otherwise unpassivated GaN(10-10) surface, reaction NH2* + H* → NH* + H2(g) (elimination from an adsorbed fragment; the group's H leaves with the other site's H, and its N atom bonds to that site) at two bonded surface atoms (Ga-NH2 and N-H), 1.32 nm² cell | r2SCAN+rVV10 (remark: not checked against measurements) | reaction energy ΔE$_r$ to the isolated products 3.89 eV
the reaction CH3CH2CH2CH3* → CH3CH2CH2CH2* + H* on Pt(111) | optB88-vdW//rev-vdW-DF2 (remark: not checked against measurements) | reaction energy with each species adsorbed separately 0.00 eV
stepped 4H-SiC(0001) surface with bilayer steps, H-terminated except at the reaction site, reaction SiHCl3(g) → SiHCl2* + Cl* (dissociative adsorption) at two neighbouring atoms of a step's edge (bare C and bare C), 2.62 nm² cell | ωB97M-V//r2SCAN+rVV10 (remark: not checked against measurements) | energy change on going from the separated reactants to the product -1.99 eV
AlH$_2$(N(CH$_3$)$_3$)(a) → AlH$_2$(a) + N(CH$_3$)$_3$(a) on mixed Al/Rh-terminated RhAl (110) | optB88-vdW//rev-vdW-DF2 (remark: this method puts whole depositions too far uphill) | reaction energy with each species adsorbed separately 0.20 eV
dissociation of adsorbed RuH$_2$(PF$_3$)$_4$ to adsorbed RuH$_2$(PF$_3$)$_3$ and PF$_3$ on the Ru(0001) surface with CO preadsorbed at a coverage of 5.7 nm⁻², 1.59 nm² cell | rev-vdW-DF2 (remark: this method puts whole depositions too far uphill; it may split as it lands) | reaction energy with each species adsorbed separately -1.72 eV
the reaction CH3CH2CH2* → CH3CH2CH* + H* on Si-terminated C49-TiSi2(021) (axes a < c < b) | RPBE//rev-vdW-DF2 (remark: not checked against measurements) | reaction energy with each species adsorbed separately 0.58 eV
SiO$_2$(101) (α-cristobalite, 4.9 single silanols/nm²), reaction O-SiH(NMe2)2* + OH → O-Si(NMe2)2* + H2O (hydrogen abstraction by a radical; following O-H* + SiH(NMe2)3 → O-SiH(NMe2)2* + HNMe2; the grafted Si is bonded to one O of the surface), 1.63 nm² cell | r2SCAN+rVV10 (remark: not checked against measurements) | energy of the separated products relative to the separated reactants -1.14 eV | net energy change for adsorption plus surface reaction, starting from separated reactants and excluding product desorption -1.39 eV | desorption energy of the gaseous byproduct 0.25 eV
hydroxylated cubic bixbyite In$_2$O$_3$(111) with 3.4 bridging OH groups per nm², reaction O-H* + O-GaMe2* → (O)2GaMe* + CH4 (later ligand exchange; following O-H* + GaMe3 → O-GaMe2* + CH4; the grafted Ga is bonded to one O and one OH of the surface), 1.78 nm² cell | r2SCAN+rVV10 (remark: not checked against measurements; may be largely strain) | reaction energy ΔE$_r$ to the isolated products 1.13 eV | pre-desorption reaction energy (to adsorbed products) 0.90 eV | desorption energy E$_{des}$ (gaseous product) 0.23 eV
*HCOO → *HCO + *O over Rh(211) | optB88-vdW//rev-vdW-DF2 (remark: not checked against measurements) | reaction energy with each species adsorbed separately 0.52 eV
SiClN(C(CH$_3$)(NCH(CH$_3$)$_2$))(CH(CH$_3$)$_2$)* → SiN(C(CH$_3$)(NCH(CH$_3$)$_2$))(CH(CH$_3$)$_2$)* + Cl* on Si-terminated CoSi$_2$(111) | r2SCAN+rVV10//rev-vdW-DF2 (remark: not checked against measurements) | reaction energy with each species adsorbed separately -0.44 eV
elementary step Al(CH₃)Cl₂* + * → AlCl₂* + CH₃* on W(110) | r2SCAN+rVV10//rev-vdW-DF2 (remark: this method puts whole depositions too far uphill; a pose with a barely broken bond is lower) | reaction energy with each species adsorbed separately -0.25 eV
amorphous hydrogenated silicon carbonitride (a-SiCN:H) containing 39 at.% hydrogen (Si$_{36}$N$_{22}$C$_{28}$H$_{54}$ model), reaction Si-CH3 + H2 → Si-H + CH4 of one molecule with one Si-CH3 bond, at one 1.86 Å bond picked for a low transition state, with the attacked Si bonded to 3 N and 1 C, and the leaving C to 3 H and 1 Si at angles of 109°, 112° and 113° to the bond | r2SCAN+rVV10 (remark: this method missed its lab check on reaction energies; the glass is a bond-switching model) | E$_{products}$ − E$_{reactants}$ (free molecule and empty glass as reactants, byproduct removed to the gas phase) -0.08 eV
scission of surface-bound Al(CH$_2$CHCH$_2$)(C$_2$H$_5$)$_2$ into surface-bound Al(CH$_2$CHCH$_2$)(C$_2$H$_5$) and C$_2$H$_5$ on the Al/Ir termination of IrAl(110) | r2SCAN+rVV10//rev-vdW-DF2 (remark: this method puts whole depositions too far uphill) | reaction energy with each species adsorbed separately -0.27 eV
scission of surface-bound CH$_3$C(CH$_2$)(CH$_3$)NH$_2$ into surface-bound CH$_3$C(CH$_2$)CH$_3$ and NH$_2$ on the N/Ti termination of TiN(100) | rev-vdW-DF2 (remark: not checked against measurements) | reaction energy with each species adsorbed separately 0.14 eV
a-SiOC (9 at.% C, H-free, Si$_{42}$C$_{10}$O$_{64}$ supercell), reaction Si-O + HF → Si-F + H-O of one molecule with one Si-O bond, lowest found in a search over such bonds | PBE0-D3(BJ) on r2SCAN+rVV10 geometries (remark: the same calculation in r2SCAN+rVV10 missed its lab check on reaction energies; the glass is a bond-switching model) | E(product) − E(empty glass) − E(free molecule) -1.91 eV
the reaction Al(N(CH3)2)* → Al* + N(CH3)2* on Al-terminated Al3Ti(110) | optB88-vdW//rev-vdW-DF2 (remark: this method puts whole depositions too far uphill) | reaction energy with each species adsorbed separately -0.19 eV
the reaction MoO(OH)Cl2* + H* → MoOCl2* + H2O* on Si-terminated tetragonal MoSi2(112) | rev-vdW-DF2 (remark: this method puts whole depositions too far uphill) | reaction energy with each species adsorbed separately 0.85 eV
SiC(ads) → C(ads) + Si(ads) on NiAl(110) with Al/Ni termination | optB88-vdW//rev-vdW-DF2 (remark: not checked against measurements) | reaction energy with each species adsorbed separately -0.03 eV
CHCCCHCHC* dissociation into CHCHCCCH* and C* on the Ni/Si-terminated NiSi(111) surface | RPBE//rev-vdW-DF2 (remark: not checked against measurements; the surface itself rearranges) | reaction energy with each species adsorbed separately -0.05 eV
CH$_3$OH* → CH$_3$O* + H* on the Si-terminated TaSi$_2$(10-12) surface | rev-vdW-DF2 (remark: not checked against measurements) | reaction energy with each species adsorbed separately -1.14 eV
CH$_3$C(CH$_2$)(CH$_3$)N(a) → CH$_3$C(CH$_3$)N(a) + CH$_2$(a) at the Si-terminated Mo$_3$Si(110) surface | RPBE//rev-vdW-DF2 (remark: not checked against measurements) | reaction energy with each species adsorbed separately 0.31 eV
dissociation of adsorbed CH$_2$CH into adsorbed CH$_2$C and adsorbed H on the Ru/Si-terminated (110) surface of CsCl-type RuSi | RPBE//rev-vdW-DF2 (remark: not checked against measurements) | reaction energy with each species adsorbed separately 0.08 eV
amorphous phase of Si$_4$O$_5$N$_2$, reaction Si-O + H2O → Si-OH + H-O of one molecule with one Si-O bond, at one 1.64 Å bond picked for a low transition state, with the attacked Si bonded to 3 O and 1 N, and the leaving O to 2 Si at an angle of 94° to the bond | r2SCAN on r2SCAN+rVV10 geometries (remark: the same calculation in r2SCAN+rVV10 missed its lab check on reaction energies; a learned potential made the glass) | E(product) − E(empty glass) − E(free molecule) -0.63 eV
Ge(100)-(2×1):Cl with one Cl on each dimer atom, etch step (*Ge)GeCl3 + *Ge-Cl → *Ge-*Ge + GeCl4(g), where the two that stay were already bonded before the step (GeCl4 leaving, with a neighbour's Cl; once the site has reacted with 2 HCl), 1.28 nm² cell | HSE06-D3(BJ)//r2SCAN+rVV10 (remark: r2SCAN+rVV10 missed its lab check on desorption; includes the strain of a crowded layer) | overall reaction energy to the desorbed products 1.35 eV | desorption energy of the product molecule 0.49 eV
H-covered Si(001)-2×1, with one P atom just under the site, reaction GeH4(g) + H* → GeH3* + H2(g) (exchange with a surface group; the molecule's Ge atom gives one of its own H atoms to the leaving group, and takes the surface's) at a surface Si atom, 2.36 nm² cell | HSE06-D3(BJ)//r2SCAN+rVV10 (remark: not checked against measurements; its electronic state is in doubt; other bonds change too; the product isn't quite the equation's) | overall reaction energy, from separated reactants to separated products 0.95 eV | E$_{rxn}$ with the gaseous product still adsorbed, relative to the separated reactants 0.90 eV | desorption energy E$_{des}$ (gaseous product) 0.05 eV
Si(100)-(2×1), with one F on each dimer atom, etch step (*Ge)(*Si)SiF2 → the surface without it + SiF2(g) (SiF2 leaving; once the site has reacted with 1 F2; Ge in place of one of the site's Si neighbours), 1.18 nm² cell | HSE06-D3(BJ)//r2SCAN+rVV10 with a ωB97M-V cluster correction (remark: r2SCAN+rVV10 missed its lab check on desorption) | overall reaction energy to the desorbed products 2.95 eV | desorption energy of the product molecule 0.42 eV
amorphous Al2O3 with 7.2 OH per nm², reaction [C2H5S]* + MoCl5 → Cl* + [C2H5S]MoCl4 at a full inhibitor layer of ethanethiol (bound by EtSH + OH* → C2H5S* + H2O; 4.5 per nm²), less one molecule per cell,, 1.11 nm² cell | HSE06-D3(BJ)//r2SCAN+rVV10 (remark: not checked against measurements; one patch of a glass that a learned potential made; the slab has a lower form) | energy of the separated products relative to the separated reactants -0.83 eV
Ta(CH$_3$O)(NH)(a) + H(a) → Ta(NH)(a) + CH$_3$OH(a) on an ε-TaN(10-11) slab terminated by N atoms | optB88-vdW//rev-vdW-DF2 (remark: this method puts whole depositions too far uphill) | reaction energy with each species adsorbed separately 1.98 eV
β-Si3N4(0001) with 6.0 OH and 6.0 NH per nm², carrying the product of O-H* + Ru(EtCp)2 → O-Ru(EtCp)* + EtCpH, reaction Ru(EtCp)* + H2 → RuH* + EtCpH, 1.50 nm² cell | ωB97M-V//r2SCAN+rVV10 (remark: not checked against measurements; the slab has a lower form) | adsorbed-product state energy with respect to the isolated reactants 0.31 eV | energy of the separated products relative to the separated reactants, with surface annealing 3.02 eV
fluorinated m-HfO$_2$(-111), F areal density 18.3 × 10¹⁴ cm⁻², ligand transfer F* + GeCl4 → Cl* + GeFCl3, which hands Cl to a top Hf atom (originally bonded to 5 F and 3 O), 1.31 nm² cell | rev-vdW-DF2//r2SCAN+rVV10 (remark: not checked against measurements; other bonds change too; the product has a lower form; the starting site has a lower form; the surface is metastable, as it has a lower form) | net reaction energy including product desorption, relative to the separated reactants 1.37 eV | desorption energy of the product molecule 0.93 eV
the reaction SiH3SiH2SiH2* → SiH3SiH2* + SiH2* on Sc/Si-terminated ScSi(010) (axes c < a < b) | r2SCAN+rVV10//rev-vdW-DF2 (remark: not checked against measurements; the program warned about an electronic state) | reaction energy with each species adsorbed separately -0.47 eV
clean cobalt (0001) surface, reaction SiMe3(NMe2) → SiMe3* + NMe2* (SiMe3(NMe2) = (dimethylamino)trimethylsilane), 0.84 nm² cell | rev-vdW-DF2//r2SCAN+rVV10 (remark: not checked against measurements) | adsorbed-product state energy with respect to the isolated reactants -0.98 eV